Simulation summary

crystal; case; method; remark; result
bare Cu(111); "reaction [C6H6N]* + HfCp2Me2 → Me* + [C6H6N]Hf(C5H5)2Me (HfCp2Me2 = bis(cyclopentadienyl)dimethylhafnium) at a full inhibitor layer of aniline (bound by aniline → C6H6N* + ½ H2; 5.4 per nm²), 1.48 nm² cell, gas at 10 Pa"; transition-state theory on rev-vdW-DF2//r²SCAN+rVV10; "not checked against measurements; a higher saddle may lie on the way; a surface atom is drawn up, over an unknown barrier; an inhibitor lifts off the surface, over an unknown barrier; from a constrained structure, not a true saddle; includes a rearrangement of the surface; the top may be a constrained point on the way into the layer; with estimated vibrations"; "log10 of the net rate per site in s⁻¹, ignoring competing reactions (150 °C) -17.0; log10 of the net rate per site in s⁻¹, ignoring competing reactions (250 °C) -14.1; log10 of the net rate per site in s⁻¹, ignoring competing reactions (350 °C) -12.1"
α-cristobalite SiO2(101) with 4.9 Cl per nm²; reaction Cl* + Hf(NEtMe)4 → NEtMe* + HfCl(NEtMe)3 (Hf(NEtMe)4 = tetrakis(ethylmethylamido)hafnium), 1.63 nm² cell, gas at 10 Pa; transition-state theory on r²SCAN+rVV10; "this method missed its lab check on sticking probabilities; a lower path may exist"; "log10 of the net rate per site in s⁻¹, ignoring competing reactions (150 °C) -8.2; log10 of the net rate per site in s⁻¹, ignoring competing reactions (250 °C) -7.5; log10 of the net rate per site in s⁻¹, ignoring competing reactions (350 °C) -7.0; log10 of the net rate per site in s⁻¹, ignoring competing reactions (450 °C) -6.7"
clean ruthenium (0001) surface; "reaction Ru(tmm)(CO)3 → Ru(tmm)(CO)3* (between the inhibitors; Ru(tmm)(CO)3 = tricarbonyl(trimethylenemethane)ruthenium) at a full inhibitor layer of (3-aminopropyl)triethoxysilane (bound by APTES → SiC9H22NO3* + ½ H2; 1.3 per nm²), cell footprint 1.57 nm², gas pressure set to 10 Pa"; transition-state theory on r²SCAN+rVV10; "not checked against measurements; from a constrained structure, not a true saddle; the top may be a constrained point on the way into the layer; with estimated vibrations"; "log10 of the net rate per site in s⁻¹, ignoring competing reactions (150 °C) 0.7; log10 of the net rate per site in s⁻¹, ignoring competing reactions (250 °C) 0.3; log10 of the net rate per site in s⁻¹, ignoring competing reactions (350 °C) 0.0"
bare W(110); "reaction Mo(NMe2)4 → Mo(NMe2)3* + NMe2* (Mo(NMe2)4 = tetrakis(dimethylamido)molybdenum) at a full inhibitor layer of butanethiol (bound by BuSH → C4H9S* + ½ H2; 6.1 per nm²), less one molecule per cell,, 1.48 nm² cell, gas at 10 Pa"; transition-state theory on r²SCAN+rVV10; "not checked against measurements; from a constrained structure, not a true saddle; its electronic state is in doubt; the final products' energy is unknown; the reference layer relaxed to a lower form; with estimated vibrations"; "log10 of the net rate per site in s⁻¹, ignoring competing reactions (150 °C) -83.5; log10 of the net rate per site in s⁻¹, ignoring competing reactions (250 °C) -68.7; log10 of the net rate per site in s⁻¹, ignoring competing reactions (350 °C) -58.7"
bare TiN(100) slab; "reaction InMe3 → C3H8In* + H* (by C-H scission, on the surface's metal atoms; InMe3 = trimethylindium) at a full inhibitor layer of butanethiol (bound by BuSH → C4H9S* + ½ H2; 5.6 per nm²), less one molecule per cell,, cell footprint 1.78 nm², gas pressure set to 10 Pa"; transition-state theory on optB88-vdW//r²SCAN+rVV10; "not checked against measurements; from a constrained structure, not a true saddle; its electronic state is in doubt; the final products' energy is unknown; the reference layer relaxed to a lower form; with estimated vibrations"; "log10 of the net rate per site in s⁻¹, ignoring competing reactions (150 °C) -26.2; log10 of the net rate per site in s⁻¹, ignoring competing reactions (250 °C) -21.5; log10 of the net rate per site in s⁻¹, ignoring competing reactions (350 °C) -18.3"
amorphous HfO₂ film surface with an areal OH density of 6.7/nm²; reaction Si(nPr)Cl3 → Si(nPr)Cl2* + Cl* (Si(nPr)Cl3 = trichloro(propyl)silane), cell footprint 1.19 nm², gas pressure set to 10 Pa; transition-state theory on HSE06-D3(BJ)//r²SCAN+rVV10; "r2SCAN+rVV10 missed its lab check on sticking probabilities; a lower path may exist; includes a rearrangement of the surface; one patch of a glass that a learned potential made; other bonds change too; the product can fall back, so it assumes a further step that takes 1 s; with estimated vibrations"; "log10 of the net rate per site in s⁻¹, ignoring competing reactions (150 °C) 4.1; log10 of the net rate per site in s⁻¹, ignoring competing reactions (250 °C) 3.0; log10 of the net rate per site in s⁻¹, ignoring competing reactions (350 °C) 0.3; log10 of the net rate per site in s⁻¹, ignoring competing reactions (450 °C) -1.8"
bare Mo(110); "reaction MoO2Cl2 → MoO2Cl* + Cl* at a full inhibitor layer of phenylphosphonic acid (bound by PhPO3H2 → PC6H6O3* + ½ H2; 2.0 per nm²), less one molecule per cell,, 1.54 nm² cell, gas at 10 Pa"; transition-state theory on optB88-vdW//r²SCAN+rVV10; "not checked against measurements; an upper limit; with estimated vibrations"; "log10 of the net rate per site in s⁻¹, ignoring competing reactions (250 °C) 4.2; log10 of the net rate per site in s⁻¹, ignoring competing reactions (400 °C) 4.2; log10 of the net rate per site in s⁻¹, ignoring competing reactions (550 °C) 4.1"